formula	space group	functional	remark	heat of formation [eV/atom]
Ba₂LaTaO₆	Pmm2	PBEsol	-	-3.0
InB5N4P2	Amm2	rev-vdW-DF2	-	0.1
MgSnZn₂O₄	C2/m	SCAN	doubtful: it includes the strain energy of another functional's geometry	-1.6
CuMnP2O7	P21	PBE+U	-	-2.3
CrGeAs	Pbca	PBE	-	0.1
RbZn₂BO₃Br₂	R32	r2SCAN	-	-2.0
BaCaYSbO6	F-43m	PBE	-	-2.6
Cu₆InAuS₄	R3̄	PET-OMAD-S (machine-learned potential)	-	0.0
ordered HfS₀.₅Se₀.₅Te	P3m1	optB88-vdW	-	-1.3
YbTiWO₆	P4mm	PBEsol	-	-2.8
ordered GeZr₀.₅Ti₀.₅O₃	Amm2	LDA	doubtful: it includes the strain energy of another functional's geometry	-2.5
AgAuPd₂In₈	P422	r2SCAN	doubtful: it includes the strain energy of another functional's geometry	-0.3
ordered Cd₀.₄Zn₀.₆O	R3m	r2SCAN	doubtful: it includes the strain energy of another functional's geometry	-1.4
WVS₃Se	P3m1	rVV10	-	-0.8
ordered Sn₀.₃Ge₀.₃Si₀.₄	Imm2	LAK	-	0.1
FeNiSi₄	R3̄m	r2SCAN	-	-0.3